Simulation summary

We ran r2SCAN+SOC on the (11-20) surface of BaZrP2 [R-3m] (7.8 Å film) and found that its electron affinity is 2.88 eV.

When the (100) facet of orthorhombic ordered Hg0.8Zn0.2Se0.4Te0.6 [Imm2, #44] (d_slab = 8.9 Å) is calculated with HSE06, the electron affinity is 4.25 eV.

When a sheet of SbSe [C2/m] (1 layer) is calculated with HSE06+D3(BJ) (remark: doubtful), the electron affinity is 4.51 eV.

We ran HSE06@PBE on a freestanding sheet of monoclinic B2NAs [C2, #5] (1 layer thick) and found that its electron affinity is 3.54 eV.

We ran HSE06 on the (11-20) facet of trigonal Al2InP2Sb [P3m1, #156] (d_slab = 8.1 Å) and found that its electron affinity is 3.90 eV.

When the (100) surface of SrGeOSe2 [P212121] (4.6 Å film) is calculated with PBEsol, the electron affinity is 3.28 eV.

We ran PBEsol on the (110) surface of Ba2HgAsBi [Cmc21] (9.2 Å film) and found that its electron affinity is 2.08 eV.

When the (010) facet of monoclinic Y2MgTe4 [C2/m, #12] (d_slab = 8.5 Å) is calculated with SCAN+rVV10, the electron affinity is 3.80 eV.

We ran HSE06 on the (010) facet of α-RuP4 [P21/c, #14] (d_slab = 7.0 Å) and found that its electron affinity is 4.82 eV.

We ran SCAN+rVV10 on the (100) facet of orthorhombic Hg2CdSTe2 [Imm2, #44] (d_slab = 6.7 Å) and found that its electron affinity is 4.55 eV.

When the (010) facet of monoclinic Ga2BP3 [Cm, #8] (d_slab = 16.3 Å) is calculated with mBEEF, the electron affinity is 5.00 eV.

When the (100) facet of orthorhombic Cu2TlCsCl4 [I222, #23] (d_slab = 14.7 Å) is calculated with PBEsol, the electron affinity is 2.96 eV.